First-principles data

1. the gas-phase ion-pair formation e⁻ + Rh(iPr-amd)(CO)2 → Rh(iPr-amd)(CO)⁻ + CO⁺ + e⁻, iPr-amd: N,N'-diisopropylacetamidinato: ωB97M-V//ωB97X-D3(BJ) (remark: not checked against measurements) thermochemical threshold E_th(0 K) 15.12 eV
2. hydroxylated α-cristobalite SiO2(101) (4.9 OH/nm², single silanols), etch step (*O)3HfF + HCl(g) → (*O)2HfClF···*OH (HCl adding across the Hf-O back bond; Hf in place of the reacting Si atom), simulation cell of 1.63 nm²: RPBE//r2SCAN+rVV10 (remark: r2SCAN+rVV10 missed its lab check on barriers) barrier height relative to the separated reactants 0.28 eV, reverse barrier 0.42 eV